Simulation summary

We ran PBEsol+DMFT on tetragonal Zr-Mo-Au compound Zr3MoAu2 (P4/mmm) and found that its maximum long-time d-shell magnetic moment in the paramagnetic phase is 0.126 Bohr magnetons, its largest equal-time local magnetic moment of any d shell is 1.724 Bohr magnetons and its m*/m_band is 1.031.
When tetragonal Ir-Ru compound IrRu2 (I4/mmm) is calculated with PBEsol+DMFT, the maximum long-time d-shell magnetic moment in the paramagnetic phase is 0.129 Bohr magnetons, the largest equal-time local magnetic moment of any d shell is 1.585 Bohr magnetons and the m*/m_band is 1.145.
We ran PBEsol+DMFT on ScRh2In (Fm-3m) and found that its maximum long-time d-shell magnetic moment in the paramagnetic phase is 0.045 Bohr magnetons, its largest equal-time local magnetic moment of any d shell is 1.163 Bohr magnetons and its m*/m_band is 1.052.
When trigonal CaCo2O6 (calcium cobalt oxide) (P-31m) (cell parameters taken from CaIr2O6) is calculated with PBEsol+DMFT, the maximum long-time d-shell magnetic moment in the paramagnetic phase is 1.709 Bohr magnetons, the largest equal-time local magnetic moment of any d shell is 2.203 Bohr magnetons and the m*/m_band is 3.675.
When ZrTiGeS6 (P3m1) is calculated with PBEsol+DMFT, the maximum long-time d-shell magnetic moment in the paramagnetic phase is 0.021 Bohr magnetons and the largest equal-time local magnetic moment of any d shell is 1.429 Bohr magnetons.
When tetragonal SrNiSiN (P4/nmm) is calculated with PBEsol+DMFT, the maximum long-time d-shell magnetic moment in the paramagnetic phase is 0.000 Bohr magnetons, the largest equal-time local magnetic moment of any d shell is 0.707 Bohr magnetons and the m*/m_band is 1.014.
When rhombohedral CrCuSi2Te6 (R3) is calculated with PBEsol+DMFT, the maximum long-time d-shell magnetic moment in the paramagnetic phase is 3.400 Bohr magnetons and the largest equal-time local magnetic moment of any d shell is 3.610 Bohr magnetons.
We ran PBEsol+DMFT on CsCl-type TiCo (+2% isotropic strain within the (110) plane) and found that its maximum long-time d-shell magnetic moment in the paramagnetic phase is 0.504 Bohr magnetons, its largest equal-time local magnetic moment of any d shell is 1.627 Bohr magnetons and its m*/m_band is 1.743.
When Co4Al3Ge (Pmmm) is calculated with PBEsol+DMFT, the maximum long-time d-shell magnetic moment in the paramagnetic phase is 0.295 Bohr magnetons, the largest equal-time local magnetic moment of any d shell is 1.345 Bohr magnetons and the m*/m_band is 1.557.
We ran PBEsol+DMFT on hexagonal WTiGe2 (tungsten titanium germanide) (P-6m2) and found that its maximum long-time d-shell magnetic moment in the paramagnetic phase is 0.083 Bohr magnetons, its largest equal-time local magnetic moment of any d shell is 1.652 Bohr magnetons and its m*/m_band is 1.091.
We ran PBEsol+DMFT on Sc2NiAl (P4/mmm) (on the lattice of Sc2NiIn) and found that its maximum long-time d-shell magnetic moment in the paramagnetic phase is 0.094 Bohr magnetons, its largest equal-time local magnetic moment of any d shell is 1.011 Bohr magnetons and its m*/m_band is 1.117.
We ran PBEsol+DMFT on tetragonal Ca2MnO2Cl2 (I4/mmm) and found that its maximum long-time d-shell magnetic moment in the paramagnetic phase is 4.750 Bohr magnetons and its largest equal-time local magnetic moment of any d shell is 4.776 Bohr magnetons.
When Ni5Al (Cmmm) (-1.5% uniaxial strain along [001]) is calculated with PBEsol+DMFT, the maximum long-time d-shell magnetic moment in the paramagnetic phase is 0.193 Bohr magnetons, the largest equal-time local magnetic moment of any d shell is 1.022 Bohr magnetons and the m*/m_band is 1.821.
When L12 Ni3Fe (Pm-3m) (+2.4% isotropic strain within the (001) plane) is calculated with PBEsol+DMFT, the maximum long-time d-shell magnetic moment in the paramagnetic phase is 2.584 Bohr magnetons and the largest equal-time local magnetic moment of any d shell is 2.785 Bohr magnetons.
We ran PBEsol+DMFT on cubic VCo3S4 (vanadium cobalt sulfide) (P-43m) and found that its maximum long-time d-shell magnetic moment in the paramagnetic phase is 0.474 Bohr magnetons, its largest equal-time local magnetic moment of any d shell is 1.782 Bohr magnetons and its m*/m_band is 1.725.
When B19 VPt is calculated with PBEsol+DMFT, the maximum long-time d-shell magnetic moment in the paramagnetic phase is 0.460 Bohr magnetons, the largest equal-time local magnetic moment of any d shell is 1.956 Bohr magnetons and the m*/m_band is 1.452.